Simulation summary

| Formula | Symmetry | Case | Functional | Remark | Result |
|---|---|---|---|---|---|
| bixbyite In2O3 | Ia-3, no. 206 | Mg-W pair (Mg(In)–W(In)) | HSE06 | shallow levels aren't counted | only stable charge 2 e |
| LuCuS2 | P3m1 | (10-12) surface, ending in S over Lu and, on the other side, ending in S over Cu | r²SCAN | - | mean surface energy 0.57 J/m²; mean tensile surface stress averaged over directions 0.2 N/m |
| monoclinic Bi3S4 | C2/m, no. 12 | (40-1)-oriented surface, terminated by S over Bi | r2SCAN+rVV10 | - | work function 4.41 eV |
| delafossite CuO2Sc | R-3m, no. 166 | O self-interstitial (O(i)) | r2SCAN with HSE06 band edges | - | unpaired electrons (charge +1) 1; unpaired electrons (charge 0) 2; unpaired electrons (charge -1) 1; unpaired electrons (charge -2) 0.00 |
| rhombohedral AlLaO3 | - | N-Sr pair (N(O)–Sr(La)) | PBE0 | the host may rearrange around N_O–Sr_La(+1); the host may rearrange around N_O(+2) | binding energy (positive if they attract) (N_O(+2) + Sr_La(-1) → N_O–Sr_La(+1)) 0.45 eV |
| hexagonal AgLa3Se7Si | P63, no. 173 | vacancy on the Si sublattice (V(Si)) | r2SCAN with HSE06 band edges | - | zero phonon line (hole capture at charge -1) 1.37 eV; relaxation energy (hole capture at charge -1) 0.97 eV; mean phonon energy (hole capture at charge -1) 6 meV; lower bound on the Huang Rhys factor (hole capture at charge -1) 175.3; classical barrier to nonradiative capture (hole capture at charge -1) 0.04 eV |
| skutterudite IrP3 | Im-3, no. 204 | (110)-oriented surface, terminated by P over 2 P | r²SCAN | - | work function 5.04 eV |
| Ba2Ho(BO3)2Cl | P21/m | Si on B's site, site 2e at 0.62 0.25 0.27 | DD-RSH-CAM | 4f levels left out | transition level above valence band (+1/0) 5.75 eV; transition level below conduction band (+1/0) 2.05 eV; transition level above valence band (0/-1) 5.81 eV; transition level below conduction band (0/-1) 1.99 eV |